anatase TiO2 [I41/amd], Co on Ti's site, charge +1, spin 1, about Cs symmetry, nucleus: O with 1 Co at 1.85 Å and 2 Ti at 1.97 Å, 1.85 Å from the atom with the most spin; PBEsol on HSE06 geometries (remark: a lower, rearranged state exists; another electronic state than HSE06's); isotropic ¹⁷O hyperfine coupling a -2.63 MHz; axial ¹⁷O hyperfine coupling b (A∥ = a + 2b) -1.58 MHz; quadrupole coupling eQVzz/h of ¹⁷O -4.83 MHz; net spin on the atom (in its Voronoi cell) 0.086 electrons
aqueous [Nb(O2)3(H2O)2]⁻, roughly dodecahedral, singlet, ligand bound by 6 O; ligand, in any protonation state: peroxide; B3LYP-D4/C-PCM with no outer waters; O-H bond length of the most positive H 0.972 Å; zero-point energy 173.6 kJ/mol; coordination number of Nb 8
GaN (10-10) surface, otherwise clean, reaction N2H4(g) + H* → N2H3* + H2(g) (exchange with a surface group; the molecule's H atom bonds to the surface group's H atom, and the rest of the molecule stays on the surface) at a surface Ga atom, A = 1.32 nm² per surface cell; transition-state theory on r2SCAN+rVV10 (remark: not checked against measurements); log10 of the rate of crossing the barrier in s⁻¹ (from the gas at 1 Torr, per free site, 700 °C) 2.3; log10 of the rate of crossing the barrier in s⁻¹ (from the gas at 1 Torr, per free site, 900 °C) 2.2; log10 of the rate of crossing the barrier in s⁻¹ (from the gas at 1 Torr, per free site, 1100 °C) 2.1; log10 of the rate constant of crossing the barrier in s⁻¹ (from the adsorbed state, 700 °C) 3.7; log10 of the rate constant of crossing the barrier in s⁻¹ (from the adsorbed state, 900 °C) 5.3; log10 of the rate constant of crossing the barrier in s⁻¹ (from the adsorbed state, 1100 °C) 6.5
H abstraction from adsorbed Mo((CH3)3CN)2(N(CH3)2)2, giving Mo((CH3)3CN)2(CH3NCH2)(N(CH3)2)* and H*, on Mo(321) at a NH precoverage of 9.0 nm⁻², in-plane cell area 1.67 nm²; harmonic transition-state theory on r2SCAN+rVV10//rev-vdW-DF2 (remark: the same calculation in rev-vdW-DF2 missed its lab check on clean surfaces' barriers; the layer rearranges into a higher form than its reference, and a lower one may exist; the search may have missed a lower arrangement of the layer; any barrier to entering the layer is left out; may be too fast, as any rise to the separated fragments isn't counted); log10 of the reaction probability per collision from the gas (300 °C, if the layer doesn't block it) 0.0
amorphous Ga-Zn oxide (Ga:Zn = 2:1), O atom (bonded to 2 Ga and 1 Zn; 1.74 Å from the defect) at interstitial H (charge -1; as a hydroxyl; nearest metals Zn at 2.4 Å, Ga at 2.4 Å, Ga at 2.4 Å, Zn at 2.5 Å and Ga at 2.6 Å); HSE06 on r2SCAN geometries (remark: such values missed their lab check; a learned potential made the glass; metals trap two of the electrons; includes a lasting rearrangement of the glass; the sign means little, as η is near 1); quadrupole coupling C_Q of ¹⁷O -4.11 MHz
amorphous form of In2O3, O atom (bonded to 4 In at 2.06 to 2.37 Å), pristine structure from quench run 6; r2SCAN (remark: such values missed their lab check; a learned potential made the glass); quadrupole coupling C_Q of ¹⁷O 2.14 MHz; field-gradient asymmetry η 0.69
Si(100)-(2×1), with one H on each dimer atom, reaction Si-H* + SbCl3 → Si-SbCl2* + HCl (ligand exchange on a hydrogen-ended surface), 1.18 nm² cell; rev-vdW-DF2//r2SCAN+rVV10 (remark: not checked against measurements; a lower path may exist); activation barrier (from the adsorbed state) 1.71 eV; transition-state energy (relative to the separated reactants) 1.32 eV; reverse barrier (from the adsorbed products) 1.33 eV; overall barrier (largest rise from any state to a later one, desorption included) 1.71 eV
AlN (aluminum nitride), B-for-Al substitution paired with a Ca-for-Al substitution, charge 0, spin 1/2, about Cs symmetry, nucleus: Al with 4 N at 1.82 to 1.91 Å, 1.91 Å from the atom with the most spin, mean of 2 alike; DD-PBE0 on HSE06 geometries (remark: the isotropic part lacks core polarization); isotropic ²⁷Al hyperfine coupling a -25.9 MHz; axial ²⁷Al hyperfine coupling b (A∥ = a + 2b) 1.27 MHz
thallium-doped 4H-SiC (P6_3mc) containing 1.3×10²¹ cm⁻³ of substitutional Tl_Si (2.78% of that sublattice), ordered array of neutral impurities on hexagonal (h) sites, 4 nearest-neighbor C, pure host's r2SCAN lattice, local symmetry 3m, spin-orbit coupling neglected; HSE06 on r2SCAN geometries (remark: not checked against measurements; another form is close in energy, and other methods may prefer it; the valence band edge is ill-defined); calculated mean energy of the second-lowest minority-spin impurity band in the gap (above the valence band edge) 0.70 eV; calculated bottom of the second-lowest minority-spin impurity band in the gap (above the valence band edge) 0.65 eV; calculated top of the second-lowest minority-spin impurity band in the gap (above the valence band edge) 0.86 eV; filling of the second-lowest minority-spin impurity band in the gap 25 %; share on Tl of the second-lowest minority-spin impurity band in the gap 17 %; share on Tl's neighbors of the second-lowest minority-spin impurity band in the gap 38 %
cubic CoSi2 (cobalt silicide) [Fm-3m], Rh-for-Co substitution; optB86b-vdW on r2SCAN geometries (remark: not checked against measurements); solution energy (against bulk Rh and bulk Co) 0.11 eV
distorted-rutile NbO2 [I4_1/a], Si-for-O substitution, 16f position, CN = 3 (Nb), average neighbour distance 2.04 Å; DD-RSH-CAM (remark: this charge state isn't settled); distance from the Si atom to its nearest neighbour, O (charge 0) 1.75 Å; displacement of the Si atom from the lattice site (charge 0) 1.36 Å
bare Cu2O(111) surface with no adsorbates, band of the Cu-O stretch of O bonded to three Cu and Hf (mixed with the symmetric Hf-O stretch of O bonded to three Cu and Hf; the higher in wavenumber of 2 such; one mode per cell) at the reacting site after the step HfCl4 → HfCl3* + Cl*, in-plane cell area of 1.2 nm²; rev-vdW-DF2 (remark: such values missed their lab check in r2SCAN+rVV10; another termination may be more stable; the product may have lower forms); harmonic wavenumber 712 cm-1